crystal; theory; remark; self-interstitial formation energy in Ta [eV]
Ta self-diffusion along the Σ7 (321)[-111] symmetric tilt grain boundary in bcc Ta; RPBE; "the same calculation in r2SCAN missed its lab check; metastable, as the host can rebuild around the defect"; 1.52